| crystal | space group | case | functional | remark | result |
|---|---|---|---|---|---|
| Sn₂PtS₆ | C2/m, monoclinic | - | r²SCAN+D3(BJ) | - | a-axis length 13.12 angstrom; length of lattice vector b 3.623 angstrom; length of lattice vector c 8.419 angstrom; theoretical density 5.337 g cm⁻³; average nearest-neighbor distance ⟨d_NN⟩ 2.463 angstrom; interaxial angle β in the conventional cell 103.7 ° |
| Cs₃VO₂S₂ | Imm2, orthorhombic | - | DFT (PBEsol) | - | a-axis length 6.520 angstrom; length of lattice vector b 10.49 angstrom; length of lattice vector c 7.454 angstrom; theoretical density 3.557 g cm⁻³; average nearest-neighbor distance ⟨d_NN⟩ 2.334 angstrom; minimum interatomic distance 1.672 angstrom |
| Au₂Sb | P6₃/mmc, hexagonal | - | DFT (r2SCAN) | - | a-axis length 4.133 angstrom; length of lattice vector c 8.868 angstrom; theoretical density 13.05 g cm⁻³; average nearest-neighbor distance ⟨d_NN⟩ 2.790 angstrom; minimum interatomic distance 2.773 angstrom |
| Sn₃GeSi₂ | I4̄m2, tetragonal | - | DFT (PBEsol) | - | a-axis length 4.275 angstrom; length of lattice vector c 18.04 angstrom |
| HfNb11 | C2/m | - | DFT (r2SCAN) | - | a-axis length 4.697 angstrom; length of lattice vector b 14.10 angstrom; length of lattice vector c 6.653 angstrom |
| Ti₄V₃C₃N₄ | R3m, rhombohedral | Mn dopant on a vanadium site (site 3 of 3), with 11.1% manganese | DFT (r2SCAN) | doubtful | a-axis length 3.001 angstrom; length of lattice vector c 51.15 angstrom; mean distance between the dopant and its 6 nearest neighbours 2.094 angstrom; volumetric strain based on volume per atom 1.722 % |
| MgLa₂Ir₃Ga₄ | P4̄m2, tetragonal | - | DFT (r2SCAN) | - | a-axis length 4.206 angstrom; length of lattice vector c 11.06 angstrom; theoretical density 9.829 g cm⁻³; average nearest-neighbor distance ⟨d_NN⟩ 2.690 angstrom; mean Ir–neighbor distance (5 nearest neighbors) 2.592 angstrom |
| CsVN₂ | Fd3̄m, cubic | Ta dopant on a vanadium site, substituted fraction x = 1/8 | DFT (r2SCAN) | - | a-axis length 8.386 angstrom; mean distance between the dopant and its 4 nearest neighbours 1.918 angstrom; volumetric strain based on volume per atom 2.519 % |